- pyrite-type PtBi2 in Pa-3, Ag substituting for Pt, 25% Ag: PBEsol+SOC mean density of states in a window of roughly ±0.4 eV centred on EF 0.435 states/eV per atom